Simulation summary

ZnSbI (Cmcm), sheet, 1 layer / HSE06+D3 / E_vac − E_VBM: 5.26 eV
BiHgAs (P3m1, no. 156), point defect Bi_As⁰, 27-atom simulation cell / MVS / N(E) within ~0.4 eV of EF: 0.237 states/eV per atom
Sr4SnPbS6 (C2) / BLYP (remark: doubtful: it includes the strain energy of another functional's geometry) / ΔEf: -1.86 eV/atom
Ni₂CoRuFe₃ (Amm2, no. 38) / DFT (PBEsol) (remark: doubtful: the cell and its end members may not have kept one structure) / mixing enthalpy with respect to Fmm2 Fe₄CoNi₂ and Fmm2 Ru₄CoNi₂: 63.11 meV per atom
Mg2LaPt (Cmcm), Li substituting for Mg, 1 in 12 / HSE06 hybrid DFT / substitutional energy: 0.41 eV
Fe7Co (Fmmm) / DFT (PBEsol) (remark: doubtful) / net magnetic moment μ: 0.20 μB per atom
Ac2GeI2 (R-3m), As substituting for Ge, 1 in 7 / rev-vdW-DF2 / substitutional energy: -1.62 eV
InS (Pnnm), Ge substituting for S, 1 in 16 / HSE06 hybrid DFT / calculated largest gap near EF: 1.852 eV / calculated HOMO-LUMO gap: 1.852 eV; vs observed: undoped InS (orthorhombic, Pnnm): band gap = 1.9 eV
Al₃AuNi₄ (P4/mmm, no. 123), point defect V_Ni⁰, relative to the pure elements, supercell of 32 atoms / r2SCAN meta-GGA / formation energy: 0.91 eV
(100) GaMgNO surface (Pca2₁, no. 29), 5.6 Å thick layer / r2SCAN+SOC / calculated smallest valence-to-conduction band gap at the same k-point: 2.285 eV
ZnNiRuSc (F4̄3m, no. 216) / DFT (PBEsol) / elastic modulus C44: 76.40 GPa / ν (Hill average): 0.343 / longitudinal sound velocity vl (polycrystalline): 5.358 km/s / transverse acoustic velocity vT in polycrystalline form: 2.621 km/s / Debye temperature from elastic constants: 365.0 K
TiRh2Al3 (P4/mmm) / DFT (PBEsol) / lowest zone-center optical phonon frequency (negative if imaginary): 116.5 1/cm
CoCuS₂ (P2₁/m, no. 11) / DFT (PBEsol) (remark: doubtful: the gap is so narrow that the bands may be crossed or inverted) / calculated VBM–CBM gap: 0.14 eV
(101) Zn₄Ni₅Ir surface (P4/mmm, no. 123), 5.2 Å thick layer / DFT (PBEsol) / calculated VBM–CBM gap: 0.00 eV
InZnVF6 (P312), (11-20) surface, 5.3 Å film / HSE06 hybrid DFT / E_vac − E_VBM: 6.70 eV
Ga₂Pd₄ScMg (R3̄m, no. 166) / r2SCAN meta-GGA / ΔEf: -0.80 eV/atom
HfBe₂ (P6/mmm, no. 191), point defect As_Be, 1 of 24 replaced / r2SCAN meta-GGA / N(E) within ~0.4 eV of EF: 0.457 states/eV per atom
Ga₅InP₃As₃ (Pmm2, no. 25), point defect Sn_As (site 1 of 2), 1 of 6 replaced / PBEsol+D3(BJ) / calculated HOMO-LUMO gap: 0.000 eV
SnGeTe₃ (P3̄1m, no. 162) / r2SCAN+rVV10 / ΔEf: -0.16 eV/atom
AlNbTi (P6₃/mmc, no. 194) / HSE06 hybrid DFT / calculated VBM–CBM gap: 0.00 eV
NaCa3Bi2H (Immm), (010) surface, 9.4 Å film / r2SCAN meta-GGA / EA: 2.01 eV
3R-CuLaO₂, point defect Cd_Cu, doped with 25% cadmium / HSE12 / net spin magnetisation per cell: 1 μB / max. atomic spin moment ms: 0.156 μB
(112̄0) HgCs₄P₂ surface (R3̄m, no. 166), 12.2 Å thick layer / DFT (PBEsol) / EA: 1.66 eV
GaSeF (Pnnm, no. 58) / GW (G0W0@r2SCAN) / calculated VBM–CBM gap: 4.50 eV